Calculated properties

zinc telluride, +4.5% shear, axes [001] and [110]; mBEEF (remark: doubtful: the cell may not be fully relaxed); calculated band gap 1.45 eV [experimental value: unstrained ZnTe (sphalerite, F-43m): band gap 2.2 eV]
Ca₄MgTe₅ (Immm, #71), (001) plane strained biaxially by +2%; LDA; calculated band gap 1.50 eV
Mg2LuAg (F-43m); HSE06; calculated band gap 0.00 eV
Al₃Ga₂N₄As (R3m, #160); r²SCAN; calculated band gap 0.00 eV